First-principles data

1. trigonal Hf1 S1 Se5 Sn2 in P3m1, trigonal: rVV10 elastic constant C13 15.68 GPa, elastic constant C33 36.14 GPa, elastic constant C44 9.15 GPa, Hill-averaged Poisson ratio 0.268
2. trigonal Ge1 H6 K2 in P-3m1, trigonal: DFT-PBEsol elastic constant C13 8.74 GPa, elastic constant C33 31.45 GPa, elastic constant C44 11.76 GPa, Hill-averaged Poisson ratio 0.217, longitudinal wave velocity of the polycrystalline aggregate 4.164 km/s, aggregate shear-wave velocity VS 2.503 km/s
3. rhombohedral Ba1 Ge2 Ir1 in R-3m, rhombohedral: DFT (LDA) elastic constant C13 61.32 GPa, elastic constant C33 108.7 GPa, elastic constant C44 50.93 GPa, Hill-averaged Poisson ratio 0.337, longitudinal wave velocity of the polycrystalline aggregate 3.943 km/s, aggregate shear-wave velocity VS 1.957 km/s
4. trigonal Ag1 Ir2 Ru1 in P3m1, trigonal: DFT-PBEsol elastic constant C13 167.5 GPa, elastic constant C33 404.3 GPa, elastic constant C44 57.76 GPa, Hill-averaged Poisson ratio 0.336, longitudinal wave velocity of the polycrystalline aggregate 4.855 km/s, aggregate shear-wave velocity VS 2.411 km/s
5. tetragonal Co2 Fe2 Ni1 Pt1 in P4/mmm, tetragonal: hybrid DFT (HSE06) elastic constant C13 152.2 GPa, elastic constant C33 243.1 GPa, elastic constant C44 136.6 GPa, max. atomic spin moment ms 3.368 μ_B, Hill-averaged Poisson ratio 0.285
6. rhombohedral Mg4 S3 Se2 Zn1 in R3m, rhombohedral: DFT-PBEsol elastic constant C13 37.34 GPa, elastic constant C33 94.50 GPa, elastic constant C44 15.16 GPa, Hill-averaged Poisson ratio 0.351, longitudinal wave velocity of the polycrystalline aggregate 5.225 km/s, aggregate shear-wave velocity VS 2.504 km/s
7. W2IrNi in P4/mmm: hybrid DFT (HSE06) elastic constant C13 233.6 GPa, elastic constant C33 509.9 GPa, elastic constant C44 193.2 GPa, Hill-averaged Poisson ratio 0.294, longitudinal wave velocity of the polycrystalline aggregate 5.395 km/s, aggregate shear-wave velocity VS 2.914 km/s
8. tetragonal Cu2 Sb1 Ti1 in P4/mmm, tetragonal: hybrid DFT (HSE06) elastic constant C13 74.34 GPa, elastic constant C33 177.6 GPa, elastic constant C44 64.73 GPa, Hill-averaged Poisson ratio 0.284, longitudinal wave velocity of the polycrystalline aggregate 5.068 km/s, aggregate shear-wave velocity VS 2.784 km/s
9. rhombohedral Al4 As4 Cd1 Se1 in R3m, rhombohedral: DFT-PBEsol elastic constant C13 38.67 GPa, elastic constant C33 132.2 GPa, elastic constant C44 28.32 GPa, Hill-averaged Poisson ratio 0.289, longitudinal wave velocity of the polycrystalline aggregate 5.170 km/s, aggregate shear-wave velocity VS 2.815 km/s
10. trigonal Cs1 K1 Na1 Sb1 in P-3m1, trigonal: DFT-PBEsol elastic constant C13 6.97 GPa, elastic constant C33 17.98 GPa, elastic constant C44 8.16 GPa, Hill-averaged Poisson ratio 0.230, longitudinal wave velocity of the polycrystalline aggregate 2.732 km/s, aggregate shear-wave velocity VS 1.619 km/s
11. rhombohedral Ca1 H1 Mg1 P1 in R-3m, rhombohedral: DFT-PBEsol elastic constant C13 27.38 GPa, elastic constant C33 78.68 GPa, elastic constant C44 43.72 GPa, Hill-averaged Poisson ratio 0.205, longitudinal wave velocity of the polycrystalline aggregate 6.884 km/s, aggregate shear-wave velocity VS 4.194 km/s
12. rhombohedral Cd1 Cl6 Ge1 K2 in R3, rhombohedral: DFT-PBEsol elastic constant C13 23.80 GPa, elastic constant C33 30.33 GPa, elastic constant C44 6.98 GPa, Hill-averaged Poisson ratio 0.383, longitudinal wave velocity of the polycrystalline aggregate 3.701 km/s, aggregate shear-wave velocity VS 1.612 km/s
13. CoNiTe2O2 in P4mm: DFT-PBEsol elastic constant C13 69.00 GPa, elastic constant C33 117.4 GPa, elastic constant C44 5.01 GPa, max. atomic spin moment ms 0.493 μ_B, Hill-averaged Poisson ratio 0.403
14. rhombohedral Pb4 S1 Sn1 Te4 in R3m, rhombohedral: DFT-PBEsol elastic constant C13 36.76 GPa, elastic constant C33 67.64 GPa, elastic constant C44 46.76 GPa, Hill-averaged Poisson ratio 0.252, longitudinal wave velocity of the polycrystalline aggregate 3.285 km/s, aggregate shear-wave velocity VS 1.892 km/s
15. tetragonal Ag1 Ga1 Mg2 Te4 in I-42m, tetragonal: DFT (r2SCAN) elastic constant C13 35.14 GPa, elastic constant C33 53.35 GPa, elastic constant C44 20.50 GPa, Hill-averaged Poisson ratio 0.337, longitudinal wave velocity of the polycrystalline aggregate 3.599 km/s, aggregate shear-wave velocity VS 1.785 km/s
16. trigonal Cs1 I3 Na2 in P-3m1, trigonal: DFT (LDA) elastic constant C13 17.95 GPa, elastic constant C33 31.88 GPa, elastic constant C44 15.73 GPa, Hill-averaged Poisson ratio 0.311, longitudinal wave velocity of the polycrystalline aggregate 2.726 km/s, aggregate shear-wave velocity VS 1.428 km/s
17. tetragonal Ni1 Ru1 W2 in P4/mmm, tetragonal: hybrid DFT (HSE06) elastic constant C13 217.2 GPa, elastic constant C33 494.5 GPa, elastic constant C44 182.2 GPa, Hill-averaged Poisson ratio 0.303
18. tetragonal Al2 As2 Ga1 P1 in I-4m2, tetragonal: DFT-PBEsol elastic constant C13 56.71 GPa, elastic constant C33 112.9 GPa, elastic constant C44 54.99 GPa, Hill-averaged Poisson ratio 0.264, Vickers hardness (empirical model) 6.455 GPa, longitudinal wave velocity of the polycrystalline aggregate 5.895 km/s
19. tetragonal Li5 P1 S1 in P4/mmm, tetragonal: DFT-PBEsol elastic constant C13 26.56 GPa, elastic constant C33 73.34 GPa, elastic constant C44 49.97 GPa, Hill-averaged Poisson ratio 0.159, longitudinal wave velocity of the polycrystalline aggregate 7.560 km/s, aggregate shear-wave velocity VS 4.816 km/s
20. tetragonal Al1 C2 Ti1 in P4/mmm, tetragonal: DFT-PBEsol elastic constant C13 128.6 GPa, elastic constant C33 390.6 GPa, elastic constant C44 80.92 GPa, orientationally averaged unscreened plasma frequency 5.518 eV, in-plane Drude plasma frequency 5.401 eV, bare c-axis plasma frequency ωp,c 5.744 eV
21. tetragonal Ru1 Si1 Y2 in P4/mmm, tetragonal: hybrid DFT (HSE06) elastic constant C13 69.93 GPa, elastic constant C33 132.4 GPa, elastic constant C44 57.07 GPa, Hill-averaged Poisson ratio 0.296, longitudinal wave velocity of the polycrystalline aggregate 5.078 km/s, aggregate shear-wave velocity VS 2.735 km/s
22. tetragonal Al3 As2 P1 in I-4m2, tetragonal: DFT-PBEsol elastic constant C13 58.27 GPa, elastic constant C33 113.4 GPa, elastic constant C44 53.68 GPa, Hill-averaged Poisson ratio 0.272, Vickers hardness (empirical model) 6.259 GPa, longitudinal wave velocity of the polycrystalline aggregate 6.348 km/s
23. tetragonal Ca2 Cs1 K1 Sb2 in P4mm, tetragonal: DFT-PBEsol elastic constant C13 13.42 GPa, elastic constant C33 29.02 GPa, elastic constant C44 4.64 GPa, Hill-averaged Poisson ratio 0.304, longitudinal wave velocity of the polycrystalline aggregate 2.971 km/s, aggregate shear-wave velocity VS 1.576 km/s
24. MgHgO2 in R-3m: DFT (LDA) elastic constant C13 66.77 GPa, elastic constant C33 455.2 GPa, elastic constant C44 4.78 GPa, Hill-averaged Poisson ratio 0.378